Calculated properties

Within r²SCAN+rVV10, P63/mmc MnTe(10-12) on P21 AsS2(100) is found to have a work of separation of 0.62 J/m², a shortest distance across of 2.44 Å and an interface dipole of -0.09 eV.